Computed values

| compound | case | functional | remark | Arrhenius activation energy at 250 °C, relative to the adsorbed state [eV] | log10 of the forward prefactor in s⁻¹ at 250 °C, with the adsorbed state as the initial state | base-10 logarithm of the unimolecular rate constant from the adsorbed state in s⁻¹ at 250 °C | log10 of the reaction probability per surface collision at 250 °C |
|---|---|---|---|---|---|---|---|
| clean W(110) surface | reaction Zr(NMe2)4 → C8H23N4Zr* + H* (by C-H scission; Zr(NMe2)4 = tetrakis(dimethylamido)zirconium) at a full inhibitor layer of butanethiol (bound by BuSH → C4H9S* + ½ H2; 6.1 per nm²), less one molecule per cell,, surface cell area 1.48 nm², p = 10 Pa | transition-state theory on r2SCAN+rVV10 | not checked against measurements; from a constrained structure, not a true saddle; the reference layer relaxed to a lower form; with estimated vibrations | 3.79 | 8.0 | -28.6 | -41.9 |